Calculated properties

bare Au(111), ordered monolayer of the phosphonic acid C6H6F9O3P (R-PO(OH)2 → RPO3H* + ½ H2, R = 1H,1H,2H,2H-perfluorohexyl), 3.43 molecules per nm², 1 per cell by rev-vdW-DF2 (remark: this kind of calculation missed its lab check; such changes were mostly too negative; without the herringbone reconstruction) => work function shift ΔΦ on coating 0.77 eV
bare Ni(111), ordered monolayer of the alkyne C20H38 (R-C≡CH → RCC* + ½ H2, R = octadecyl), 5.5 molecules per nm², 2 per cell by BEEF-vdW on rev-vdW-DF2 geometries (remark: this kind of calculation missed its lab check; such changes were mostly too negative) => work function shift ΔΦ on coating -1.32 eV